transition-state theory on r2SCAN+rVV10 (no better than guessing on published processes) run on bare Ru(0001) as against amorphous SiO2 with 4.1 × 10¹⁴ OH/cm², initial uptake of tetrakis(dimethylamido)titanium after the inhibitor aniline (100 Pa; a layer with a one-molecule gap in each cell wherever it stays), under 10 Pa of precursor (remark: this method missed its lab check on sticking probabilities; first steps on ideal surfaces, not a film's selectivity; one patch of a glass that a learned potential made; the slab has a lower form; this approach missed its lab check on selectivity; uptake on Ru(0001) may be too high; uptake on SiO2 may be too high) finished: log10 of the ratio of the uptake rate on Ru(0001) to that on SiO2 at 150 °C = 0.0, log10 of the ratio of the uptake rate on Ru(0001) to that on SiO2 at 250 °C = 0.0, log10 of the ratio of the uptake rate on Ru(0001) to that on SiO2 at 350 °C = 0.6